Calculated properties

[PBEsol ΔSCF on r2SCAN+rVV10 geometries] α-cristobalite SiO2(101) with 2.4 OSiMe3 and 2.4 OH per nm², C atom (in a molecule with no bond to the surface; bonded to 3 H and O) of intact adsorbed Hf(MeCp)2Me(OMe), coverage 0.61 per nm² (remark: its lab check passed, but had no case like this; one of several forms of this termination): C 1s BE (vs. E_vac of the adsorbate-free surface, one-point calibration to experiment) = 290.31 eV
[r2SCAN ΔSCF on r2SCAN+rVV10 geometries] clean Cu(111), C atom (in C2H6Al; bonded to 3 H and Al; one of 2 alike) of the adsorbed product of the step AlMe3 → AlMe2* + Me*, 1.14 nm⁻² coverage (remark: its lab check passed, but had no case like this; the product may have lower forms): EB(C 1s) (EF = 0, calibrated to one experimental line) = 283.03 eV
[r2SCAN ΔSCF on r2SCAN+rVV10 geometries] hydroxylated monoclinic HfO2(001), with 7.6 bridging OH per nm², C atom (in C3H8HfN; bonded to 3 H and N) of the adsorbed product of the step O-H* + (O)2Hf(NEtMe)2* → (O)3Hf(NEtMe)* + HNEtMe (earlier: Hf(NEtMe)4 binds at O-H and loses NEtMe as HNEtMe, then the grafted group loses NEtMe as HNEtMe to another O-H), coverage 0.95 per nm² (remark: its lab check passed, but had no case like this; the product may have lower forms): C 1s BE (vs. E_vac of the adsorbate-free surface, one-point calibration to experiment) = 290.90 eV
[PBEsol ΔSCF on r2SCAN+rVV10 geometries] 1 ML H(fcc)/Ru(0001), C atom (in a molecule with no bond to the surface; bonded to 3 H and C; one of 3 alike) of intact adsorbed AlEt3, 0.99 nm⁻² coverage (remark: its lab check passed, but had no case like this): EB(C 1s) (EF = 0, calibrated to one experimental line) = 283.77 eV
[HSE06 ΔSCF on r2SCAN+rVV10 geometries] bare (010) β-Ga2O3, C atom (in C2H6N; bonded to 3 H and N; C-N 1.46 Å) of reacted SiH(NMe2)3 (split into C4H12N2Si (on Ga and O), H (on Ga) and C2H6N (on Ga)), 0.73 nm⁻² coverage (remark: its lab check passed, but had no case like this; the surface is metastable, as it has a lower form; other products may be lower): C 1s BE (vs. E_vac of the adsorbate-free surface, one-point calibration to experiment) = 290.49 eV
[r2SCAN ΔSCF on r2SCAN+rVV10 geometries] bare θ-TaN(0001), ending in Ta, C atom (in C4H12NSi; bonded to 3 H and Si, and to Ta of the surface) of reacted SiMe3(NMe2) (split into C4H12NSi (on Ta), CH2 (on Ta) and H (on Ta)), 1.12 nm⁻² coverage (remark: its lab check passed, but had no case like this; the surface is metastable, as it has a lower form; other products may be lower): EB(C 1s) (EF = 0, calibrated to one experimental line) = 283.87 eV
[PBEsol ΔSCF on r2SCAN+rVV10 geometries] bare 4H-SiC(11-20), surface C atom (bonded to C and 2 Si; 0.5 Å above the adsorbate-free surface's top heavy atom) beside adsorbed atomic O, 0.93 nm⁻² coverage (remark: a bond of the surface opens): C 1s BE (vs. E_vac of the adsorbate-free surface, one-point calibration to experiment) = 288.37 eV, ΔBE(C 1s) vs. the substrate peak = 0.27 eV
[r2SCAN ΔSCF on r2SCAN+rVV10 geometries] bare (0001) β-Si3N4, C atom (bonded to 3 H and C; 1.9 Å above the adsorbate-free surface's top heavy atom) of intact adsorbed Si(OEt)4, 0.67 nm⁻² coverage (remark: its lab check passed, but had no case like this; the surface is metastable, as it has a lower form; partly dissociated, with a bond stretched by over 18%): C 1s BE (vs. E_vac of the adsorbate-free surface, one-point calibration to experiment) = 291.01 eV
[HSE06 ΔSCF on r2SCAN+rVV10 geometries] hydroxylated (-111) face of monoclinic-phase ZrO2 bearing 4.5 bridging OH groups per square nanometer, C atom (bonded to 3 H and C) of intact adsorbed butanal, 0.75 nm⁻² coverage (remark: its lab check passed, but had no case like this; a bond of the surface opens): C 1s BE (vs. E_vac of the adsorbate-free surface, one-point calibration to experiment) = 289.97 eV
[RPBE ΔSCF on r2SCAN+rVV10 geometries] clean Mo(110), C atom (in CH3Zn; bonded to 3 H and Zn) of reacted ZnMe2 (split into CH3Zn (on Mo) and CH3 (on Mo)), 0.89 nm⁻² coverage (remark: its lab check passed, but had no case like this; other products may be lower; a charge-transfer final state, so the main line may lie higher): EB(C 1s) (EF = 0, calibrated to one experimental line) = 283.02 eV
[PBEsol ΔSCF on r2SCAN+rVV10 geometries] a-Al2O3 functionalized with OH at 7.2 groups/nm², C atom (in C12H31MoN4; bonded to N and 3 C; one of 2 alike) of reacted Mo(NtBu)2(NMe2)2 (turned into C12H31MoN4 (with H from the slab, on O)), 0.45 nm⁻² coverage (remark: its lab check passed, but had no case like this; one small patch, and a learned potential made the glass; the surface is metastable, as it has a lower form; other products may be lower): C 1s BE (vs. E_vac of the adsorbate-free surface, one-point calibration to experiment) = 291.55 eV
[PBEsol ΔSCF on r2SCAN+rVV10 geometries] a-Ta2O5 functionalized with OH at 4.7 groups/nm², C atom (in C4H14N2OZr; bonded to 3 H and N; one of 4 alike) of the adsorbed product of the step O-Zr(NMe2)3* + H2O → O-Zr(NMe2)2(OH)* + HNMe2 (earlier: Zr(NMe2)4 binds at O-H and loses NMe2 as HNMe2), 0.79 nm⁻² coverage (remark: its lab check passed, but had no case like this; one small patch, and a learned potential made the glass; the surface is metastable, as it has a lower form; one NMe2 had taken a further hydrogen beforehand, which the equation doesn't show; the product may have lower forms): C 1s BE (vs. E_vac of the adsorbate-free surface, one-point calibration to experiment) = 290.51 eV